Task: estimate the HSE06 result for a C_N-C_N pair in cubic boron nitride (space group F-43m) (defect charge +1, electron spin 1/2, point symmetry close to C_2v).
Answer: net unpaired spin on all boron atoms combined 0.12 electrons, net unpaired spin on all carbon atoms combined 0.33 electrons and net unpaired spin on all nitrogen atoms combined 0.56 electrons